First-principles data

Formula  Symmetry  Functional  Result
orthorhombic Ho$_{2}$Te$_{5}$  Cmcm, orthorhombic  r2SCAN+rVV10  closest Te–Te contact distance 3.07 Å; nearest-neighbour bond length d(Ho–Te) 3.10 Å
YMg2Ag2  P-3m1  DFT-r2SCAN  R(450 nm) 52 %; R(550 nm) 56 %; R(633 nm) 58 %; R(650 nm) 58 %